Computed values

r2SCAN gives Ga<sub>2</sub>O<sub>3</sub> (#12) (β-gallia-type structure, axes b < c < a, β = 104°, in compression along [001], other stresses relaxed) (remark: past the first instability in r2SCAN; on a coarse k-mesh that may miss the band edges) a band gap at the r2SCAN maximum stress of 0.25 eV. r2SCAN gives an ordered alloy with Bi substituting for 1 of 8 As atoms in GaAs (#216) (neutral Ga8As7Bi cell of symmetry F-43m, in shear on (111) along [11-2], other stresses relaxed) (remark: on a coarse k-mesh that may miss the band edges) an E<sub>g</sub> at the highest stress reached in r2SCAN (highest filled to lowest empty state, 0 if the impurity supplies carriers) of 0.00 eV. r2SCAN predicts that LiTaO<sub>3</sub> (#161) (LiNbO3-type structure, in biaxial tension in (0001), equal strains in the plane, free along its normal) (remark: the structure may change to another form before the highest stress; on a k-mesh that may miss the band edges; past the first instability in r2SCAN) has a calculated E<sub>g</sub> at 12.8% in-plane biaxial strain of 3.44 eV, a calculated E<sub>g</sub> at 13% in-plane biaxial strain of 3.45 eV, a calculated E<sub>g</sub> at 13.2% in-plane biaxial strain of 3.45 eV, a calculated E<sub>g</sub> at 13.5% in-plane biaxial strain of 3.44 eV, a calculated E<sub>g</sub> at 13.8% in-plane biaxial strain of 3.42 eV and a calculated E<sub>g</sub> at 14% in-plane biaxial strain of 3.41 eV. HSE06 on r2SCAN geometries predicts that an ordered alloy with Sn on 1 of 16 Ge sites in Ge (Fd-3m) (neutral Ge15Sn cell of symmetry R3m, in tension along [111], other stresses relaxed) (remark: on a coarse k-mesh that may miss the band edges) has an E<sub>g</sub> at the highest stress reached in r2SCAN (highest filled to lowest empty state, 0 if the impurity supplies carriers) of 0.00 eV. HSE06 on r2SCAN geometries gives CdTe (#216) (in tension along [221], other stresses relaxed) (remark: on a coarse k-mesh that may miss the band edges) a band gap at the r2SCAN maximum stress of 1.00 eV.